Computed values

According to PET-OMAD-S (machine-learned potential), a neutral Sc vacancy in Sc3ZrO in Pm-3m (40-atom cell, from the pure elements) has a formation enthalpy of 2.61 eV.
According to TASK, Mg3Hg2SeTe4 in Cm has a theoretical bandgap of 1.19 eV.
According to WC, the (110) surface plane of MnFeAl$_{2}$ in Fm$\bar{3}$m (thickness t = 8.2 Å) has an electronic density of states near the Fermi level (within about 0.2 eV) of 0.683 states/eV per atom, a spin polarization near the Fermi level of -38.67 % and a largest atomic spin magnetic moment of 2.805 μB.
According to DFT (r2SCAN), the (100) surface of BiInO3 in Pna21 (6.0 Å film) has an electron affinity of 3.29 eV.